Rh3InPbS2 (R-3m), r2SCAN structure
functional: r2SCAN + SOC + Boltzmann transport with a constant mean free path
remark: the same calculation in r2SCAN missed its lab check; a component's sign depends on the scattering that is assumed; so anisotropic that a polycrystal's value can lie far from the mean
295 K ordinary Hall coeff. (low field, B along a, − for electrons, + for holes): 14.9 ×10⁻¹⁰ m³/C
low-field ordinary R_H (295 K, H ∥ c): -20.8 ×10⁻¹⁰ m³/C
ordinary Hall coefficient R_0 in the weak-field limit at 295 K, averaged over directions (negative for electron-like carriers): 2.98 ×10⁻¹⁰ m³/C

L12 Pt3Al, r2SCAN structure
functional: HSE06 + Boltzmann transport with a constant relaxation time
remark: the same calculation in r2SCAN missed its lab check on Hall coefficients for a constant mean free path; the lattice has imaginary phonons at 295 K in one or more functionals
ordinary Hall effect (OHE) coefficient at 295 K (weak field, negative for electrons): 1.85 ×10⁻¹⁰ m³/C

safflorite (CoAs2) (Pnnm), r2SCAN structure, axes c < a < b
functional: LAK + Boltzmann transport with a constant mean free path
remark: the same calculation in r2SCAN missed its lab check; a component's sign depends on the scattering that is assumed; so anisotropic that a polycrystal's value can lie far from the mean
295 K ordinary Hall coeff. (low field, B along a, − for electrons, + for holes): 0.290 ×10⁻¹⁰ m³/C
ordinary Hall coefficient R_0 at 295 K in a weak field parallel to b (negative for electron-like carriers): 0.113 ×10⁻¹⁰ m³/C
low-field ordinary R_H (295 K, H ∥ c): -2.74 ×10⁻¹⁰ m³/C
ordinary Hall coefficient R_0 in the weak-field limit at 295 K, averaged over directions (negative for electron-like carriers): -0.778 ×10⁻¹⁰ m³/C

Zr2Sb (I4/mmm), r2SCAN structure
functional: HSE06 + Boltzmann transport with a constant mean free path
remark: the same calculation in r2SCAN missed its lab check; so anisotropic that a polycrystal's value can lie far from the mean
295 K ordinary Hall coeff. (low field, B along a, − for electrons, + for holes): 4.76 ×10⁻¹⁰ m³/C
low-field ordinary R_H (295 K, H ∥ c): 1.23 ×10⁻¹⁰ m³/C
ordinary Hall coefficient R_0 in the weak-field limit at 295 K, averaged over directions (negative for electron-like carriers): 3.58 ×10⁻¹⁰ m³/C

tetragonal ZrH2
functional: PBEsol + Boltzmann transport with electron-phonon scattering
remark: the same calculation in r2SCAN missed its lab check on Hall coefficients for a constant mean free path
295 K ordinary Hall coeff. (low field, B along a, − for electrons, + for holes): -5.43 ×10⁻¹⁰ m³/C
low-field ordinary R_H (295 K, H ∥ c): -12.9 ×10⁻¹⁰ m³/C
ordinary Hall coefficient R_0 in the weak-field limit at 295 K, averaged over directions (negative for electron-like carriers): -7.90 ×10⁻¹⁰ m³/C
phonon-limited Hall mobility at 295 K from direction-averaged transport coefficients: 62 cm² V⁻¹ s⁻¹

Hf5ZnSb3 (P63/mcm), r2SCAN structure
functional: LAK + Boltzmann transport with a constant relaxation time
remark: the same calculation in r2SCAN missed its lab check on Hall coefficients for a constant mean free path
295 K ordinary Hall coeff. (low field, B along a, − for electrons, + for holes): 7.13 ×10⁻¹⁰ m³/C
low-field ordinary R_H (295 K, H ∥ c): -15.1 ×10⁻¹⁰ m³/C
ordinary Hall coefficient R_0 in the weak-field limit at 295 K, averaged over directions (negative for electron-like carriers): -0.286 ×10⁻¹⁰ m³/C

YPd3S4 (Pm-3n), r2SCAN structure
functional: r2SCAN + SOC + Boltzmann transport with a constant relaxation time
remark: the same calculation in r2SCAN missed its lab check on Hall coefficients for a constant mean free path; the mean Hall coefficient's sign depends on the scattering that is assumed
ordinary Hall effect (OHE) coefficient at 295 K (weak field, negative for electrons): -5.17 ×10⁻¹⁰ m³/C

D024 TiPd3 (P63/mmc), r2SCAN structure
functional: HSE06 + Boltzmann transport with a constant relaxation time
remark: the same calculation in r2SCAN missed its lab check on Hall coefficients for a constant mean free path
295 K ordinary Hall coeff. (low field, B along a, − for electrons, + for holes): 20.0 ×10⁻¹⁰ m³/C
low-field ordinary R_H (295 K, H ∥ c): 38.8 ×10⁻¹⁰ m³/C
ordinary Hall coefficient R_0 in the weak-field limit at 295 K, averaged over directions (negative for electron-like carriers): 26.3 ×10⁻¹⁰ m³/C

LaRhAs (I4_1md), r2SCAN structure
functional: r2SCAN + SOC + Boltzmann transport with a constant mean free path
remark: the same calculation in r2SCAN missed its lab check; a component's sign depends on the scattering that is assumed
295 K ordinary Hall coeff. (low field, B along a, − for electrons, + for holes): 4.41 ×10⁻¹⁰ m³/C
low-field ordinary R_H (295 K, H ∥ c): 0.305 ×10⁻¹⁰ m³/C
ordinary Hall coefficient R_0 in the weak-field limit at 295 K, averaged over directions (negative for electron-like carriers): 3.04 ×10⁻¹⁰ m³/C

LaIrSi-type BaPtAs, r2SCAN structure
functional: r2SCAN + Boltzmann transport with a constant mean free path
remark: this method missed its lab check; without dispersion, so weakly bound layers or chains may lie too far apart; the mean Hall coefficient's sign depends on the scattering that is assumed
ordinary Hall effect (OHE) coefficient at 295 K (weak field, negative for electrons): 31.1 ×10⁻¹⁰ m³/C

tetragonal TaRu, r2SCAN structure
functional: r2SCAN + SOC + Boltzmann transport with a constant relaxation time
remark: the same calculation in r2SCAN missed its lab check on Hall coefficients for a constant mean free path; the lattice has imaginary phonons at 295 K in one or more functionals; the mean Hall coefficient's sign depends on the scattering that is assumed
295 K ordinary Hall coeff. (low field, B along a, − for electrons, + for holes): -0.143 ×10⁻¹⁰ m³/C
low-field ordinary R_H (295 K, H ∥ c): -0.113 ×10⁻¹⁰ m³/C
ordinary Hall coefficient R_0 in the weak-field limit at 295 K, averaged over directions (negative for electron-like carriers): -0.133 ×10⁻¹⁰ m³/C

Zr2Ag (I4/mmm), r2SCAN structure
functional: HSE06 + Boltzmann transport with a constant mean free path
remark: the same calculation in r2SCAN missed its lab check; the mean Hall coefficient's sign depends on the scattering that is assumed
295 K ordinary Hall coeff. (low field, B along a, − for electrons, + for holes): 4.39 ×10⁻¹⁰ m³/C
low-field ordinary R_H (295 K, H ∥ c): 1.11 ×10⁻¹⁰ m³/C
ordinary Hall coefficient R_0 in the weak-field limit at 295 K, averaged over directions (negative for electron-like carriers): 3.29 ×10⁻¹⁰ m³/C

YNiIn (P-62m), r2SCAN structure
functional: r2SCAN + Boltzmann transport with a constant mean free path
remark: this method missed its lab check; so anisotropic that a polycrystal's value can lie far from the mean
295 K ordinary Hall coeff. (low field, B along a, − for electrons, + for holes): 1.01 ×10⁻¹⁰ m³/C
low-field ordinary R_H (295 K, H ∥ c): 5.11 ×10⁻¹⁰ m³/C
ordinary Hall coefficient R_0 in the weak-field limit at 295 K, averaged over directions (negative for electron-like carriers): 2.38 ×10⁻¹⁰ m³/C

CaCdPb (P-62m), r2SCAN structure
functional: r2SCAN + SOC + Boltzmann transport with a constant relaxation time
remark: the same calculation in r2SCAN missed its lab check on Hall coefficients for a constant mean free path; a component's sign depends on the scattering that is assumed
295 K ordinary Hall coeff. (low field, B along a, − for electrons, + for holes): -9.71 ×10⁻¹⁰ m³/C
low-field ordinary R_H (295 K, H ∥ c): 2.62 ×10⁻¹⁰ m³/C
ordinary Hall coefficient R_0 in the weak-field limit at 295 K, averaged over directions (negative for electron-like carriers): -5.60 ×10⁻¹⁰ m³/C

SrIn2 (P6_3/mmc), r2SCAN structure
functional: r2SCAN + Boltzmann transport with a constant mean free path
remark: this method missed its lab check; the mean Hall coefficient's sign depends on the scattering that is assumed; may not be converged; the bands' parts of the mean Hall coefficient nearly cancel, so unequal scattering could change even its sign; so anisotropic that a polycrystal's value can lie far from the mean
295 K ordinary Hall coeff. (low field, B along a, − for electrons, + for holes): -8.01 ×10⁻¹⁰ m³/C
low-field ordinary R_H (295 K, H ∥ c): -48.9 ×10⁻¹⁰ m³/C
ordinary Hall coefficient R_0 in the weak-field limit at 295 K, averaged over directions (negative for electron-like carriers): -21.7 ×10⁻¹⁰ m³/C

B2 YAl, r2SCAN structure
functional: r2SCAN + SOC + Boltzmann transport with a constant relaxation time
remark: the same calculation in r2SCAN missed its lab check on Hall coefficients for a constant mean free path
ordinary Hall effect (OHE) coefficient at 295 K (weak field, negative for electrons): -7.17 ×10⁻¹⁰ m³/C

SrMg (Pm-3m), r2SCAN structure
functional: HSE06 + Boltzmann transport with a constant relaxation time
remark: the same calculation in r2SCAN missed its lab check on Hall coefficients for a constant mean free path
ordinary Hall effect (OHE) coefficient at 295 K (weak field, negative for electrons): 1.21 ×10⁻¹⁰ m³/C

LuNiBC (P4/nmm), r2SCAN structure
functional: r2SCAN + SOC + Boltzmann transport with a constant mean free path
remark: the same calculation in r2SCAN missed its lab check; a component's sign depends on the scattering that is assumed
295 K ordinary Hall coeff. (low field, B along a, − for electrons, + for holes): -7.01 ×10⁻¹⁰ m³/C
low-field ordinary R_H (295 K, H ∥ c): 2.56 ×10⁻¹⁰ m³/C
ordinary Hall coefficient R_0 in the weak-field limit at 295 K, averaged over directions (negative for electron-like carriers): -3.82 ×10⁻¹⁰ m³/C

BaMg2Pb2 (P4/nmm), r2SCAN structure
functional: PBEsol + Boltzmann transport with a constant mean free path
remark: the same calculation in r2SCAN missed its lab check; the mean Hall coefficient's sign depends on the scattering that is assumed; so anisotropic that a polycrystal's value can lie far from the mean
295 K ordinary Hall coeff. (low field, B along a, − for electrons, + for holes): 11.2 ×10⁻¹⁰ m³/C
low-field ordinary R_H (295 K, H ∥ c): 3.71 ×10⁻¹⁰ m³/C
ordinary Hall coefficient R_0 in the weak-field limit at 295 K, averaged over directions (negative for electron-like carriers): 8.69 ×10⁻¹⁰ m³/C

La3GaBr3 (Pm-3m), r2SCAN structure
functional: LAK + Boltzmann transport with a constant mean free path
remark: the same calculation in r2SCAN missed its lab check; without dispersion, so weakly bound layers or chains may lie too far apart
ordinary Hall effect (OHE) coefficient at 295 K (weak field, negative for electrons): -11.2 ×10⁻¹⁰ m³/C

LaPtAl (Pnma), r2SCAN structure, axes b < a < c
functional: PBEsol + Boltzmann transport with a constant relaxation time
remark: the same calculation in r2SCAN missed its lab check on Hall coefficients for a constant mean free path; the mean Hall coefficient's sign depends on the scattering that is assumed
295 K ordinary Hall coeff. (low field, B along a, − for electrons, + for holes): 10.0 ×10⁻¹⁰ m³/C
ordinary Hall coefficient R_0 at 295 K in a weak field parallel to b (negative for electron-like carriers): -7.12 ×10⁻¹⁰ m³/C
low-field ordinary R_H (295 K, H ∥ c): 6.27 ×10⁻¹⁰ m³/C
ordinary Hall coefficient R_0 in the weak-field limit at 295 K, averaged over directions (negative for electron-like carriers): 3.05 ×10⁻¹⁰ m³/C

Y2Pt (Pnma), r2SCAN structure, axes b < a < c
functional: LAK + Boltzmann transport with a constant relaxation time
remark: the same calculation in r2SCAN missed its lab check on Hall coefficients for a constant mean free path; so anisotropic that a polycrystal's value can lie far from the mean
295 K ordinary Hall coeff. (low field, B along a, − for electrons, + for holes): -3.06 ×10⁻¹⁰ m³/C
ordinary Hall coefficient R_0 at 295 K in a weak field parallel to b (negative for electron-like carriers): -13.6 ×10⁻¹⁰ m³/C
low-field ordinary R_H (295 K, H ∥ c): 1.49 ×10⁻¹⁰ m³/C
ordinary Hall coefficient R_0 in the weak-field limit at 295 K, averaged over directions (negative for electron-like carriers): -5.05 ×10⁻¹⁰ m³/C

cubic ZrPt3, r2SCAN structure
functional: r2SCAN + Boltzmann transport with a constant relaxation time
remark: this method missed its lab check on Hall coefficients for a constant mean free path; the mean Hall coefficient's sign depends on the scattering that is assumed
ordinary Hall effect (OHE) coefficient at 295 K (weak field, negative for electrons): 24.7 ×10⁻¹⁰ m³/C

KCu2Se2 (I4/mmm), r2SCAN structure
functional: PBEsol + Boltzmann transport with a constant mean free path
remark: the same calculation in r2SCAN missed its lab check; so anisotropic that a polycrystal's value can lie far from the mean
295 K ordinary Hall coeff. (low field, B along a, − for electrons, + for holes): 6.10 ×10⁻¹⁰ m³/C
low-field ordinary R_H (295 K, H ∥ c): 2.04 ×10⁻¹⁰ m³/C
ordinary Hall coefficient R_0 in the weak-field limit at 295 K, averaged over directions (negative for electron-like carriers): 4.75 ×10⁻¹⁰ m³/C